First-principles data

Calculations on TiCo (Cmcm, orthorhombic) with GGA-PBEsol yield a volume per atom of 12.8 Å³ per atom. With vdW-DF-C09, we obtain for an Y₂ZrCo₂(100) slab (Immm, orthorhombic) (7.5 Å thin film) (remark: doubtful: it includes the strain energy of another functional's geometry) an E_surf of 1.88 J/m². Calculations on a CrIr₂Pd(112̄0) slab (R3̄m, rhombohedral) (4.0 Å thin film) with HSE yield a computed band gap Eg of 0.00 eV. Calculations on a neutral Al vacancy (site 2 of 7) in Al7As6Sb (R3m) (42-atom cell, from the pure elements) with AM05 (remark: doubtful: it includes the strain energy of another functional's geometry) yield a formation energy of 2.42 eV.